DFT results

pair of neutral S atoms in vacuum, ΔE = E_pair − ΣE_atom, lowest electronic state identified
functional: scalar-relativistic CCSD(T)
remark: not checked against measurements
V(r = 0.15 Å): 9262.0 eV
V(r = 0.2 Å): 5342.6 eV
V(r = 0.25 Å): 3358.6 eV
V(r = 0.3 Å): 2280.6 eV
V(r = 0.35 Å): 1659.5 eV
V(r = 0.4 Å): 1205.9 eV

pair of neutral Ir atoms in vacuum, ΔE = E_pair − ΣE_atom, lowest electronic state identified
functional: scalar-relativistic Hartree-Fock
remark: not checked against measurements; lacks spin-orbit coupling, which matters here
V(r = 1.1 Å): 189.5 eV
V(r = 1.2 Å): 116.1 eV
V(r = 1.3 Å): 71.31 eV
V(r = 1.4 Å): 43.97 eV
V(r = 1.5 Å): 27.40 eV
V(r = 1.6 Å): 17.31 eV

neutral F atom interacting with a neutral Si atom in vacuum, ΔE = E_pair − ΣE_atom, lowest electronic state identified
functional: scalar-relativistic ωB97M-V
remark: not checked against measurements
V(r = 0.35 Å): 860.2 eV
V(r = 0.4 Å): 608.5 eV
V(r = 0.45 Å): 444.5 eV
V(r = 0.5 Å): 335.1 eV
V(r = 0.6 Å): 207.3 eV
V(r = 0.7 Å): 131.7 eV

neutral Ni atom interacting with a neutral Sn atom in vacuum, ΔE = E_pair − ΣE_atom, lowest electronic state identified
functional: scalar-relativistic Hartree-Fock
remark: not checked against measurements
V(r = 2.2 Å): 0.822 eV

neutral N atom interacting with a neutral Ar atom in vacuum, ΔE = E_pair − ΣE_atom, lowest electronic state identified
functional: scalar-relativistic CCSD(T)
remark: not checked against measurements
V(r = 0.1 Å): 9427.0 eV
V(r = 0.125 Å): 6630.1 eV
V(r = 0.15 Å): 4909.5 eV
V(r = 0.2 Å): 2941.6 eV
V(r = 0.25 Å): 1872.7 eV
V(r = 0.3 Å): 1244.1 eV

neutral V atom interacting with a neutral Sr atom in vacuum, ΔE = E_pair − ΣE_atom, lowest electronic state identified
functional: scalar-relativistic MP2
remark: not checked against measurements
V(r = 1.6 Å): 9.355 eV
V(r = 2.4 Å): 0.672 eV

neutral V atom interacting with a neutral Nb atom in vacuum, ΔE = E_pair − ΣE_atom, lowest electronic state identified
functional: scalar-relativistic r2SCAN
remark: not checked against measurements; r2SCAN's free V atom has a configuration that isn't the lowest in CCSD(T)
V(r = 1.5 Å): 2.823 eV
V(r = 1.6 Å): -0.261 eV
V(r = 1.8 Å): -2.230 eV

neutral F atom interacting with a neutral Na atom in vacuum, ΔE = E_pair − ΣE_atom, lowest electronic state identified
functional: scalar-relativistic MP2
remark: not checked against measurements
V(r = 0.9 Å): 42.00 eV
V(r = 1 Å): 27.47 eV
V(r = 1.1 Å): 15.93 eV
V(r = 1.2 Å): 7.697 eV
V(r = 1.3 Å): 2.389 eV
V(r = 1.4 Å): -0.902 eV

neutral Ne atom interacting with a neutral Cu atom in vacuum, ΔE = E_pair − ΣE_atom, lowest electronic state identified
functional: scalar-relativistic Hartree-Fock
remark: not checked against measurements
V(r = 0.15 Å): 9819.5 eV
V(r = 0.2 Å): 5582.8 eV
V(r = 0.25 Å): 3523.9 eV
V(r = 0.3 Å): 2371.7 eV
V(r = 0.35 Å): 1590.6 eV
V(r = 0.4 Å): 1091.8 eV

neutral Mg atom interacting with a neutral I atom in vacuum, ΔE = E_pair − ΣE_atom, lowest electronic state identified
functional: scalar-relativistic CCSD(T)
remark: not checked against measurements
V(r = 1.1 Å): 75.09 eV
V(r = 1.2 Å): 51.81 eV
V(r = 1.3 Å): 36.36 eV
V(r = 1.4 Å): 25.53 eV
V(r = 1.5 Å): 17.64 eV
V(r = 1.6 Å): 11.80 eV

neutral O atom interacting with a neutral Xe atom in vacuum, ΔE = E_pair − ΣE_atom, lowest electronic state identified
functional: scalar-relativistic ωB97M-V
remark: not checked against measurements
V(r = 1.1 Å): 43.57 eV
V(r = 1.2 Å): 25.41 eV
V(r = 1.3 Å): 14.45 eV
V(r = 1.4 Å): 7.962 eV
V(r = 1.5 Å): 4.215 eV
V(r = 1.6 Å): 2.134 eV

neutral Ga atom interacting with a neutral I atom in vacuum, ΔE = E_pair − ΣE_atom, lowest electronic state identified
functional: scalar-relativistic PBE0
remark: not checked against measurements
V(r = 1.3 Å): 49.02 eV
V(r = 1.4 Å): 32.13 eV
V(r = 1.5 Å): 20.67 eV
V(r = 1.6 Å): 12.77 eV
V(r = 1.8 Å): 3.530 eV
V(r = 2 Å): -0.854 eV

neutral Ar atom interacting with a neutral Sn atom in vacuum, ΔE = E_pair − ΣE_atom, lowest electronic state identified
functional: scalar-relativistic LDA
remark: not checked against measurements
V(r = 0.25 Å): 9371.9 eV
V(r = 0.3 Å): 6252.9 eV
V(r = 0.35 Å): 4232.5 eV
V(r = 0.4 Å): 2969.7 eV
V(r = 0.45 Å): 2155.5 eV
V(r = 0.5 Å): 1609.1 eV

neutral Li atom interacting with a neutral Cu atom in vacuum, ΔE = E_pair − ΣE_atom, lowest electronic state identified
functional: scalar-relativistic CCSD(T)
remark: not checked against measurements
V(r = 0.7 Å): 64.13 eV
V(r = 0.8 Å): 37.68 eV
V(r = 0.9 Å): 22.50 eV
V(r = 1 Å): 13.70 eV
V(r = 1.1 Å): 8.447 eV
V(r = 1.2 Å): 5.164 eV

neutral Co atom interacting with a neutral In atom in vacuum, ΔE = E_pair − ΣE_atom, lowest electronic state identified
functional: scalar-relativistic LDA
remark: not checked against measurements
V(r = 0.7 Å): 605.0 eV
V(r = 0.8 Å): 365.9 eV
V(r = 0.9 Å): 230.5 eV
V(r = 1 Å): 147.2 eV
V(r = 1.1 Å): 94.12 eV
V(r = 1.2 Å): 59.00 eV

an isolated pair of neutral Mg and Ge atoms, lowest electronic state found, relative to the separate atoms
functional: scalar-relativistic r2SCAN
remark: not checked against measurements
V(r = 1.8 Å): 2.510 eV
V(r = 2 Å): 0.275 eV
V(r = 2.2 Å): -0.792 eV
V(r = 2.4 Å): -1.205 eV